DFT results

[RPBE] Hf3NbB8 [P6/mmm]: electronic density of states near the Fermi level (within about 0.4 eV) = 0.172 states/eV per atom
[PBEsol] B₂AlP₂Sb [I4̄m2, tetragonal] (remark: without LO-TO splitting): highest Γ-point phonon frequency = 648 cm^-1
[PBEsol] WTa₂Pt [P4/mmm, tetragonal]: volume per atom = 16.4 Å3/atom
[GW (G0W0@PBE)] strontium sulphide [Fm3̄m, cubic], on the lattice of BaS: calculated electronic band gap = 4.23 eV [lab value: unstrained SrS (Fm-3m): band gap = 4.1 eV (298 K)]